DFT results

Task: estimate the HSE06 result for HgCdBeSe3 in Cm, No. 8.
Answer: atomic volume 24.5 Å3/atom

Q: What does LDA give for MgSbTe2Br in C2/m?
A: The atomic volume is 29.8 Å3/atom.

Q: What does PBEsol give for BiSc2SbO6 in R3, No. 146?
A: The atomic volume is 13.7 Å3/atom.

Q: What does r2SCAN give for HgPb2SeTe2 in Imm2, No. 44?
A: The atomic volume is 30.9 Å3/atom.

Q: What does Stillinger-Weber (force field) give for Cd2HgS2Te in Cm?
A: The atomic volume is 27.6 Å3/atom.

Task: estimate the PBEsol result for In2Al4As5Bi in P3m1, No. 156 (biaxially strained by -0.75% in the (0001) plane).
Answer: atomic volume 25.7 Å3/atom

Task: estimate the HSE06 result for K2SnSeTe in P21/m (+1.5% uniaxial strain along [010]).
Answer: atomic volume 40.2 Å3/atom

Task: estimate the optB88-vdW result for PbCaSeS in P4mm, No. 99.
Answer: atomic volume 27.2 Å3/atom

Task: estimate the PBEsol result for Al2CuPSe2 in I-4m2, No. 119.
Answer: atomic volume 21.0 Å3/atom

Q: What does rVV10 give for Zr5Se6Te4 in P-3m1?
A: The atomic volume is 28.1 Å3/atom.

Q: What does r2SCAN give for Zn9Te2SeC9 in P-62m, No. 189?
A: The atomic volume is 13.8 Å3/atom.

Q: What does PET-OMat-S (machine-learned potential) give for Sn3In3Ag4 in P3m1, No. 156?
A: The atomic volume is 24.9 Å3/atom.